First-principles data

PET-OMat-S (machine-learned potential) predicts that GaB3P3Sb [No. 8] has a G_H of 81.90 GPa, a Young's modulus (Voigt–Reuss–Hill average) of 198.3 GPa, a Poisson's ratio (Hill) of 0.211, a theoretical Vickers hardness (H_v, empirical model) of 12.37 GPa, a longitudinal acoustic velocity (polycrystalline average) of 7.233 km s⁻¹ and a polycrystalline transverse sound velocity of 4.379 km s⁻¹.

PET-OMat-S (machine-learned potential) predicts that ZrRuZn2 [No. 123] has a G_H of 41.12 GPa, a Young's modulus (Voigt–Reuss–Hill average) of 111.9 GPa, an elastic constant C11 of 182.3 GPa, an elastic constant C12 of 156.9 GPa, an elastic constant C13 of 90.50 GPa and an elastic constant C33 of 175.4 GPa.

PET-OMAD-S (machine-learned potential) predicts that AgBC4P3N [No. 160] has a G_H of 5.10 GPa, a Young's modulus (Voigt–Reuss–Hill average) of 14.47 GPa, a maximum zone-centre phonon frequency ω_max of the modelled cell of 2248 cm-1, a Poisson's ratio (Hill) of 0.420, a longitudinal acoustic velocity (polycrystalline average) of 4.496 km s⁻¹ and a polycrystalline transverse sound velocity of 1.667 km s⁻¹.

rVV10 gives In2Ga2Se3Te [No. 8] a G_H of 14.65 GPa, a Young's modulus (Voigt–Reuss–Hill average) of 37.55 GPa and a Poisson's ratio (Hill) of 0.282.

PET-OMat-S (machine-learned potential) gives OsIn3 [No. 136] a G_H of 52.97 GPa, a Young's modulus (Voigt–Reuss–Hill average) of 133.5 GPa, an elastic constant C11 of 159.6 GPa, an elastic constant C12 of 62.31 GPa, an elastic constant C13 of 68.35 GPa and an elastic constant C33 of 123.5 GPa.

DFT-PBEsol gives CdHg3Zn2Te6 [No. 156] a G_H of 15.66 GPa, a Young's modulus (Voigt–Reuss–Hill average) of 41.94 GPa, an elastic constant C11 of 63.92 GPa, an elastic constant C12 of 34.80 GPa, an elastic constant C13 of 28.90 GPa and an elastic constant C33 of 77.20 GPa.

SevenNet-0 (machine-learned potential) gives V3Ta2MoC6 [No. 99] a G_H of 58.68 GPa, a Young's modulus (Voigt–Reuss–Hill average) of 165.6 GPa, an elastic constant C11 of 394.5 GPa, an elastic constant C12 of 305.5 GPa, an elastic constant C13 of 248.2 GPa and an elastic constant C33 of 410.4 GPa.

PET-OMat-S+D3(BJ) (machine-learned potential) predicts that AsSeBr [No. 156] has a G_H of 9.14 GPa, a Young's modulus (Voigt–Reuss–Hill average) of 23.05 GPa, an elastic constant C11 of 65.62 GPa, an elastic constant C12 of 19.46 GPa, an elastic constant C13 of 2.84 GPa and an elastic constant C33 of 12.50 GPa.

SevenNet-0 (machine-learned potential) predicts that Ir2ZnGe [No. 123] has a G_H of 21.68 GPa, a Young's modulus (Voigt–Reuss–Hill average) of 62.54 GPa, an elastic constant C11 of 233.6 GPa, an elastic constant C12 of 215.8 GPa, an elastic constant C13 of 177.9 GPa and an elastic constant C33 of 167.4 GPa.

PET-OMAD-S (machine-learned potential) predicts that NbRuCuAl [No. 216] has a G_H of 30.52 GPa, a Young's modulus (Voigt–Reuss–Hill average) of 86.66 GPa, an elastic constant C11 of 191.8 GPa, an elastic constant C12 of 173.6 GPa, an elastic constant C44 of 64.45 GPa and a Poisson's ratio (Hill) of 0.420.

DFT-PBEsol predicts that Ga5N2P2As [No. 44] has a G_H of 59.67 GPa, a Young's modulus (Voigt–Reuss–Hill average) of 151.1 GPa, a Poisson's ratio (Hill) of 0.266, a theoretical Vickers hardness (H_v, empirical model) of 9.011 GPa and a longitudinal acoustic velocity (polycrystalline average) of 6.031 km s⁻¹.

SevenNet-0 (machine-learned potential) gives AlPt2In [No. 63] a G_H of 27.29 GPa, a Young's modulus (Voigt–Reuss–Hill average) of 76.41 GPa, a Poisson's ratio (Hill) of 0.400, a longitudinal acoustic velocity (polycrystalline average) of 3.642 km s⁻¹, a polycrystalline transverse sound velocity of 1.488 km s⁻¹ and a Debye temperature Θ_D from the average sound velocity of 191.7 K.

PET-OMat-S (machine-learned potential) predicts that In2Ni2Te [No. 187] has a G_H of 18.26 GPa, a Young's modulus (Voigt–Reuss–Hill average) of 50.75 GPa, an elastic constant C11 of 124.1 GPa, an elastic constant C12 of 63.50 GPa, an elastic constant C13 of 54.12 GPa and an elastic constant C33 of 104.8 GPa.

Stillinger-Weber (force field) predicts that CdHgZn2Te4 [No. 8] has a G_H of 18.53 GPa, a Young's modulus (Voigt–Reuss–Hill average) of 49.20 GPa, a maximum zone-centre phonon frequency ω_max of the modelled cell of 266.7 cm-1, a HgZnTe2–CdZnTe2 mixing energy (Cm endmembers as reference) of 0.041 meV per atom, a Poisson's ratio (Hill) of 0.327 and a longitudinal acoustic velocity (polycrystalline average) of 3.362 km s⁻¹.

DFT-PBEsol predicts that GaAlNAs [No. 17] has a G_H of 45.48 GPa, a Young's modulus (Voigt–Reuss–Hill average) of 119.6 GPa, a Poisson's ratio (Hill) of 0.315, a theoretical Vickers hardness (H_v, empirical model) of 6.867 GPa, a longitudinal acoustic velocity (polycrystalline average) of 5.910 km s⁻¹ and a polycrystalline transverse sound velocity of 3.072 km s⁻¹.

PET-OMAD-S (machine-learned potential) gives HgZn4S3Se2 [R3m] a G_H of 26.39 GPa, a Young's modulus (Voigt–Reuss–Hill average) of 69.77 GPa, an elastic constant C11 of 98.92 GPa, an elastic constant C12 of 49.28 GPa, an elastic constant C13 of 41.34 GPa and an elastic constant C33 of 128.2 GPa.

PET-MAD-S 1.6+D3(BJ) (machine-learned potential) gives Ba5Sb4O15 [P-3m1] a G_H of 62.74 GPa, a Young's modulus (Voigt–Reuss–Hill average) of 160.0 GPa, an elastic constant C11 of 233.4 GPa, an elastic constant C12 of 76.36 GPa, an elastic constant C13 of 65.82 GPa and an elastic constant C33 of 190.2 GPa.

DFT-PBEsol predicts that SrMg2Ag4 [No. 139] has a G_H of 23.96 GPa, a Young's modulus (Voigt–Reuss–Hill average) of 63.48 GPa, an elastic constant C11 of 102.8 GPa, an elastic constant C12 of 54.03 GPa, an elastic constant C13 of 31.17 GPa and an elastic constant C33 of 106.4 GPa.

PET-OMAD-S (machine-learned potential) predicts that Ga6N2Sb3As [P1] has a G_H of 40.01 GPa, a Young's modulus (Voigt–Reuss–Hill average) of 101.2 GPa, a maximum zone-centre phonon frequency ω_max of the modelled cell of 577.9 cm-1, a Ga3NAs2–Ga3NSb2 mixing energy (Imm2 endmembers as reference) of 10.79 meV per atom, a Poisson's ratio (Hill) of 0.264 and a longitudinal acoustic velocity (polycrystalline average) of 4.572 km s⁻¹.

PET-OMat-S (machine-learned potential) predicts that Mn2YBiO6 [No. 146] has a G_H of 56.93 GPa, a Young's modulus (Voigt–Reuss–Hill average) of 146.1 GPa, an elastic constant C11 of 227.2 GPa, an elastic constant C12 of 114.6 GPa, an elastic constant C13 of 65.10 GPa and an elastic constant C33 of 129.0 GPa.

MACE-MPA-0 (machine-learned potential) gives CuMn2As2O8 [No. 2] a G_H of 26.59 GPa, a Young's modulus (Voigt–Reuss–Hill average) of 70.05 GPa, a Poisson's ratio (Hill) of 0.318, a longitudinal acoustic velocity (polycrystalline average) of 4.853 km s⁻¹, a polycrystalline transverse sound velocity of 2.509 km s⁻¹ and a Debye temperature Θ_D from the average sound velocity of 349.9 K.

DFT-PBEsol gives KAsO3 [No. 148] a G_H of 46.79 GPa, a Young's modulus (Voigt–Reuss–Hill average) of 117.8 GPa, an elastic constant C11 of 210.0 GPa, an elastic constant C12 of 81.97 GPa and an elastic constant C13 of 26.23 GPa.

MACE-MPA-0 (machine-learned potential) predicts that BaMg3Se4 [No. 194] has a G_H of 29.84 GPa, a Young's modulus (Voigt–Reuss–Hill average) of 75.41 GPa, an elastic constant C11 of 88.58 GPa, an elastic constant C12 of 37.67 GPa, an elastic constant C13 of 30.93 GPa and an elastic constant C33 of 102.2 GPa.

MACE-MPA-0 (machine-learned potential) predicts that VSn3O8 [No. 71] has a G_H of 77.46 GPa, a Young's modulus (Voigt–Reuss–Hill average) of 203.3 GPa, a maximum zone-centre phonon frequency ω_max of the modelled cell of 714.6 cm-1, a Poisson's ratio (Hill) of 0.312, a longitudinal acoustic velocity (polycrystalline average) of 6.780 km s⁻¹ and a polycrystalline transverse sound velocity of 3.542 km s⁻¹.

DFT-PBEsol gives Mg3Ga2O6 [R3m] a G_H of 47.40 GPa, a Young's modulus (Voigt–Reuss–Hill average) of 128.7 GPa, an elastic constant C11 of 220.8 GPa, an elastic constant C12 of 146.0 GPa and an elastic constant C13 of 94.65 GPa.

DFT-PBEsol predicts that Sc2LuAlO6 [No. 148] has a G_H of 88.12 GPa, a Young's modulus (Voigt–Reuss–Hill average) of 223.3 GPa, an elastic constant C11 of 358.7 GPa, an elastic constant C12 of 131.7 GPa and an elastic constant C13 of 68.69 GPa.

PET-MAD-S 1.6 (machine-learned potential) predicts that HgCd5S2Te4 [No. 156] has a G_H of 12.39 GPa, a Young's modulus (Voigt–Reuss–Hill average) of 33.89 GPa, an elastic constant C11 of 60.41 GPa, an elastic constant C12 of 34.79 GPa, an elastic constant C13 of 30.42 GPa and an elastic constant C33 of 73.67 GPa.

SevenNet-l3i5 (machine-learned potential) predicts that Mo2Mn3Si [R-3m] has a G_H of 69.18 GPa, a Young's modulus (Voigt–Reuss–Hill average) of 185.6 GPa, an elastic constant C11 of 320.2 GPa, an elastic constant C12 of 169.2 GPa, an elastic constant C13 of 155.5 GPa and an elastic constant C33 of 210.2 GPa.

DFT-PBEsol predicts that LiMgPdSn-type TiFeCoAl has a G_H of 133.6 GPa, a Young's modulus (Voigt–Reuss–Hill average) of 329.7 GPa, an elastic constant C11 of 388.5 GPa, an elastic constant C12 of 115.9 GPa, an elastic constant C44 of 131.8 GPa and a Poisson's ratio (Hill) of 0.234.

GFN1-xTB (tight binding) predicts that AlB3N3As [No. 160] has a G_H of 84.81 GPa, a Young's modulus (Voigt–Reuss–Hill average) of 223.9 GPa, an elastic constant C11 of 346.6 GPa, an elastic constant C12 of 144.6 GPa and an elastic constant C13 of 95.78 GPa.

PET-OMAD-S (machine-learned potential) predicts that InAl4P3Sb2 [R3m] has a G_H of 28.96 GPa, a Young's modulus (Voigt–Reuss–Hill average) of 75.46 GPa, an elastic constant C11 of 105.5 GPa, an elastic constant C12 of 44.37 GPa, an elastic constant C13 of 38.30 GPa and an elastic constant C33 of 121.9 GPa.

PET-MAD-S 1.6 (machine-learned potential) predicts that RbSrH2F [P4/mmm] has a G_H of 17.42 GPa, a Young's modulus (Voigt–Reuss–Hill average) of 42.68 GPa, an elastic constant C11 of 52.00 GPa, an elastic constant C12 of 3.62 GPa, an elastic constant C13 of 7.58 GPa and an elastic constant C33 of 105.0 GPa.